DFT results

DFT-r2SCAN run on B at the Σ13 (320)[001] symmetric tilt grain boundary in fcc Cu, substituting for Cu 2.0 Å from the boundary plane, one solute atom per 0.69 nm² (remark: this method missed its lab check; the solute relaxes over 1 Å off that site) finished: segregation energy from an interstitial site in bulk Cu (negative if bound) = -0.77 eV
DFT-r2SCAN run on baddeleyite-type HfO₂, N_{O}-Ta_{Hf} complex, charge 0, on the O site with 4 Hf at 2.14 to 2.25 Å, atom: N with 1 Ta at 1.97 Å, 3 Hf at 2.17 to 2.25 Å and 1 O at 2.56 Å, part of the defect finished: Bader charge of N (ground state) = -1.62 e